With ωB97M-V//ωB97X-D3(BJ), we obtain for the gas-phase insertion reaction of SiF2 with Al(CH3)2Cl giving Al(SiF2CH3)(CH3)Cl a reaction free energy ΔG at 300 °C and 1 bar of -17.4 kJ/mol and a reaction free energy ΔG at 400 °C and 1 bar of -0.7 kJ/mol.